At the a collision-limit estimate on ωB97M(2)//PBE0-D3(BJ) level, the gas-phase reaction TaCl4(StBu) → TaCl4 + StBu (remark: not checked against measurements) shows an upper-bound log10 k(p→∞) at 200 °C, with k in s⁻¹ of -9.9, an upper-bound log10 k(p→∞) at 300 °C, with k in s⁻¹ of -4.7 and an upper-bound log10 k(p→∞) at 400 °C, with k in s⁻¹ of -1.1.
According to a collision-limit estimate on PBE0-D3(BJ), the gas-phase reaction WCl4(OH)2 → WCl4(OH) + OH (remark: not checked against measurements) has an upper-bound log10 k(p→∞) at 200 °C, with k in s⁻¹ of -12.4, an upper-bound log10 k(p→∞) at 300 °C, with k in s⁻¹ of -7.0 and an upper-bound log10 k(p→∞) at 400 °C, with k in s⁻¹ of -3.2.
At the a collision-limit estimate on r2SCAN-D4//PBE0-D3(BJ) level, the gas-phase reaction Cu(hfac)(NMe3) → Cu(hfac) + NMe3 (hfac: hexafluoroacetylacetonato) (remark: not checked against measurements) shows an upper-bound log10 k(p→∞) at 200 °C, with k in s⁻¹ of 0.8, an upper-bound log10 k(p→∞) at 300 °C, with k in s⁻¹ of 4.0 and an upper-bound log10 k(p→∞) at 400 °C, with k in s⁻¹ of 6.1.
According to a collision-limit estimate on ωB97M-V//PBE0-D3(BJ), the gas-phase reaction Mo(CF3)F5 → MoF5 + CF3 (remark: not checked against measurements; at the collision or kT/h limit) has an upper-bound log10 k(p→∞) at 400 °C, with k in s⁻¹ of 13.1.
At the a collision-limit estimate on CCSD(T)//PBE0-D3(BJ) level, the gas-phase reaction TeCl2 → TeCl + Cl (remark: not checked against measurements; spin-orbit coupling is treated only roughly) shows an upper-bound log10 k(p→∞) at 200 °C, with k in s⁻¹ of -10.7, an upper-bound log10 k(p→∞) at 300 °C, with k in s⁻¹ of -6.1 and an upper-bound log10 k(p→∞) at 400 °C, with k in s⁻¹ of -2.9.
According to a collision-limit estimate on ωB97M(2)//PBE0-D3(BJ), the gas-phase reaction W(NtBu)2(NMe2)2 → W(NtBu)2(NMe2) + NMe2 (remark: not checked against measurements) has an upper-bound log10 k(p→∞) at 200 °C, with k in s⁻¹ of -19.4, an upper-bound log10 k(p→∞) at 300 °C, with k in s⁻¹ of -12.5 and an upper-bound log10 k(p→∞) at 400 °C, with k in s⁻¹ of -7.6.
According to a collision-limit estimate on ωB97M-V//PBE0-D3(BJ), the gas-phase reaction Ag(hfac)(vtms) → Ag(hfac) + SiMe3(vinyl) (hfac: hexafluoroacetylacetonato, vtms: vinyltrimethylsilane) (remark: not checked against measurements) has an upper-bound log10 k(p→∞) at 200 °C, with k in s⁻¹ of 6.1, an upper-bound log10 k(p→∞) at 300 °C, with k in s⁻¹ of 8.5 and an upper-bound log10 k(p→∞) at 400 °C, with k in s⁻¹ of 10.2.
According to a collision-limit estimate on ωB97M(2)//PBE0-D3(BJ), the gas-phase reaction InF(OH)2 → In(OH)2 + F (remark: not checked against measurements) has an upper-bound log10 k(p→∞) at 200 °C, with k in s⁻¹ of -32.4, an upper-bound log10 k(p→∞) at 300 °C, with k in s⁻¹ of -23.8 and an upper-bound log10 k(p→∞) at 400 °C, with k in s⁻¹ of -17.7.
At the a collision-limit estimate on ωB97M(2)//PBE0-D3(BJ) level, the gas-phase reaction FeCpI(CO)2 → FeCpI(CO) + CO (remark: not checked against measurements; far from the other functionals; a ground state's spin is unsure) shows an upper-bound log10 k(p→∞) at 200 °C, with k in s⁻¹ of -8.7, an upper-bound log10 k(p→∞) at 300 °C, with k in s⁻¹ of -3.8 and an upper-bound log10 k(p→∞) at 400 °C, with k in s⁻¹ of -0.4.
At the a collision-limit estimate on ωB97M(2)//PBE0-D3(BJ) level, the gas-phase reaction Y(iPr-amd)3 → Y(iPr-amd)2 + iPr-amd (iPr-amd: N,N'-diisopropylacetamidinato) (remark: not checked against measurements; the functionals disagree widely) shows an upper-bound log10 k(p→∞) at 200 °C, with k in s⁻¹ of -33.9, an upper-bound log10 k(p→∞) at 300 °C, with k in s⁻¹ of -24.1 and an upper-bound log10 k(p→∞) at 400 °C, with k in s⁻¹ of -17.2.
According to a collision-limit estimate on PBE0-D3(BJ), the gas-phase reaction [Al(iPr)3]2 → 2 Al(iPr)3 (remark: not checked against measurements) has an upper-bound log10 k(p→∞) at 200 °C, with k in s⁻¹ of 12.9.
According to a collision-limit estimate on ωB97M(2)//PBE0-D3(BJ), the gas-phase reaction Hf(NH2)4 → Hf(NH2)3 + NH2 (remark: not checked against measurements) has an upper-bound log10 k(p→∞) at 200 °C, with k in s⁻¹ of -30.9, an upper-bound log10 k(p→∞) at 300 °C, with k in s⁻¹ of -22.5 and an upper-bound log10 k(p→∞) at 400 °C, with k in s⁻¹ of -16.5.
According to a collision-limit estimate on r2SCAN-D4//PBE0-D3(BJ), the gas-phase reaction Mo(iBu)F5 → MoF5 + iBu (remark: not checked against measurements) has an upper-bound log10 k(p→∞) at 200 °C, with k in s⁻¹ of 7.3, an upper-bound log10 k(p→∞) at 300 °C, with k in s⁻¹ of 9.7 and an upper-bound log10 k(p→∞) at 400 °C, with k in s⁻¹ of 11.4.
According to a collision-limit estimate on PBE0-D3(BJ), the gas-phase reaction Ru(tfac)3 → Ru(tfac)2 + tfac (tfac: trifluoroacetylacetonato) (remark: not checked against measurements) has an upper-bound log10 k(p→∞) at 200 °C, with k in s⁻¹ of -13.2, an upper-bound log10 k(p→∞) at 300 °C, with k in s⁻¹ of -7.1 and an upper-bound log10 k(p→∞) at 400 °C, with k in s⁻¹ of -2.8.
At the a collision-limit estimate on r2SCAN-D4//PBE0-D3(BJ) level, the gas-phase reaction TaCl4(dmp) → TaCl4 + dmp (dmp: 3-dimethylaminopropyl) (remark: not checked against measurements) shows an upper-bound log10 k(p→∞) at 200 °C, with k in s⁻¹ of -9.2, an upper-bound log10 k(p→∞) at 300 °C, with k in s⁻¹ of -3.9 and an upper-bound log10 k(p→∞) at 400 °C, with k in s⁻¹ of -0.1.
According to a collision-limit estimate on ωB97M-V//PBE0-D3(BJ), the gas-phase reaction [LaCl3]2 → 2 LaCl3 (remark: not checked against measurements) has an upper-bound log10 k(p→∞) at 200 °C, with k in s⁻¹ of -2.4, an upper-bound log10 k(p→∞) at 300 °C, with k in s⁻¹ of 1.4 and an upper-bound log10 k(p→∞) at 400 °C, with k in s⁻¹ of 4.1.
According to a collision-limit estimate on r2SCAN-D4//PBE0-D3(BJ), the gas-phase reaction Ru(thd)2 → Ru(thd) + thd (thd: 2,2,6,6-tetramethyl-3,5-heptanedionato) (remark: not checked against measurements; a ground state's spin is unsure) has an upper-bound log10 k(p→∞) at 200 °C, with k in s⁻¹ of -30.9, an upper-bound log10 k(p→∞) at 300 °C, with k in s⁻¹ of -21.6 and an upper-bound log10 k(p→∞) at 400 °C, with k in s⁻¹ of -15.1.
At the a collision-limit estimate on ωB97M(2)//PBE0-D3(BJ) level, the gas-phase reaction ZnMe(StBu) → ZnMe + StBu (remark: not checked against measurements) shows an upper-bound log10 k(p→∞) at 200 °C, with k in s⁻¹ of -20.1, an upper-bound log10 k(p→∞) at 300 °C, with k in s⁻¹ of -13.4 and an upper-bound log10 k(p→∞) at 400 °C, with k in s⁻¹ of -8.7.
At the a collision-limit estimate on r2SCAN-D4//PBE0-D3(BJ) level, the gas-phase reaction WF6(PMe3) → WF6 + PMe3 (remark: not checked against measurements) shows an upper-bound log10 k(p→∞) at 200 °C, with k in s⁻¹ of 10.5, an upper-bound log10 k(p→∞) at 300 °C, with k in s⁻¹ of 11.8 and an upper-bound log10 k(p→∞) at 400 °C, with k in s⁻¹ of 12.6.
At the a collision-limit estimate on ωB97M(2)//PBE0-D3(BJ) level, the gas-phase reaction Ge(NH2)(NMe2)3 → Ge(NMe2)3 + NH2 (remark: not checked against measurements) shows an upper-bound log10 k(p→∞) at 200 °C, with k in s⁻¹ of -21.6, an upper-bound log10 k(p→∞) at 300 °C, with k in s⁻¹ of -14.5 and an upper-bound log10 k(p→∞) at 400 °C, with k in s⁻¹ of -9.6.
At the a collision-limit estimate on ωB97M-V//PBE0-D3(BJ) level, the gas-phase reaction Co(CO)2(NO)(NCMe) → Co(CO)(NO)(NCMe) + CO (NCMe: acetonitrile) (remark: not checked against measurements; the functionals disagree widely; spin-contaminated) shows an upper-bound log10 k(p→∞) at 200 °C, with k in s⁻¹ of 7.5, an upper-bound log10 k(p→∞) at 300 °C, with k in s⁻¹ of 9.4 and an upper-bound log10 k(p→∞) at 400 °C, with k in s⁻¹ of 10.8.
According to a collision-limit estimate on PBE0-D3(BJ), the gas-phase reaction HfCpH3 → HfCpH2 + H (remark: not checked against measurements) has an upper-bound log10 k(p→∞) at 200 °C, with k in s⁻¹ of -17.2, an upper-bound log10 k(p→∞) at 300 °C, with k in s⁻¹ of -11.0 and an upper-bound log10 k(p→∞) at 400 °C, with k in s⁻¹ of -6.7.
According to a collision-limit estimate on PBE0-D3(BJ), the gas-phase reaction La(OEt)3 → La(OEt)2 + OEt (remark: not checked against measurements) has an upper-bound log10 k(p→∞) at 200 °C, with k in s⁻¹ of -28.1, an upper-bound log10 k(p→∞) at 300 °C, with k in s⁻¹ of -19.8 and an upper-bound log10 k(p→∞) at 400 °C, with k in s⁻¹ of -14.0.
According to a collision-limit estimate on ωB97M(2)//PBE0-D3(BJ), the gas-phase reaction GaCl3(OMe2) → GaCl3 + Me2O (remark: not checked against measurements) has an upper-bound log10 k(p→∞) at 200 °C, with k in s⁻¹ of 6.2, an upper-bound log10 k(p→∞) at 300 °C, with k in s⁻¹ of 8.2 and an upper-bound log10 k(p→∞) at 400 °C, with k in s⁻¹ of 9.6.